compound  space group  method  remark  result
InPt2Ti  P4/mmm  PET-MAD-S 1.6 (machine-learned potential)  without LO-TO splitting  maximum zone-center phonon frequency (no LO-TO splitting) 249 cm-1
GaZn2SrSi  I4mm  DFT-PBEsol  -  B_0 68 GPa